First-principles data

## RbNa2LaI6 (R3)
r2SCAN results
remark: without LO-TO splitting
maximum zone-center phonon frequency (no LO-TO splitting): 149 1/cm